DFT results

r2SCAN+rVV10 gives the ligand transfer F* + SiHCl(CH3)2 → Cl* + SiHF(CH3)2, which hands Cl to a top Hf atom (originally bonded to 6 F) on HfF₄ surface with (100) orientation (lateral cell area of 1.52 nm²) a length of the new Cl-Hf bond in the product of 2.30 Å.
r2SCAN+rVV10 predicts that the ligand transfer F* + BCl3 → Cl* + BFCl2, which hands Cl to a top Hf atom (originally bonded to 5 F and 3 O; already with 1 Cl in place of as many F) on F-covered monoclinic HfO₂(-111), 18.3 F atoms/nm² (lateral cell area of 1.31 nm²) (remark: a surface atom is also pulled from its site; the starting surface has a lower form; the surface is metastable, as it has a lower form) has a length of the new Cl-Hf bond in the product of 2.29 Å.